amorphous HfO2 with 6.7 OH/nm², reaction MoCl5 → MoCl4* + Cl* at a full inhibitor layer of bis(dimethylamino)dimethylsilane (bound by SiMe2(NMe2)2 + H* → SiC4H12N* + C2H7N; 1.7 per nm²), less one molecule per cell,, 10 Pa gas pressure, 1.19 nm² cell
functional: transition-state theory on rev-vdW-DF2//r2SCAN+rVV10
remark: not checked against measurements; from a constrained structure, not a true saddle; in the adsorbed product the ligand only bridges to the surface; its electronic state is in doubt; no saddle was found; one patch of a glass that a learned potential made; the product can fall back, so it assumes a further step that takes 1 s; with estimated vibrations
log10(r_net / s⁻¹) per site at 250 °C, competing reactions neglected: 2.3
log10(r_net / s⁻¹) per site at 400 °C, competing reactions neglected: -1.3